Computed values

Within DFT-PBE, orthorhombic magnesium vanadium oxide MgV2O4 (Imma, no. 74) (strained +4.5% in shear between [100] and [001]) is found to have a mean nearest-neighbor separation of 1.939 Å, a shortest center-to-vertex distance in the V coordination polyhedron of 1.872 Å and a distance from vanadium to the furthest atom in its first coordination sphere of 2.062 Å.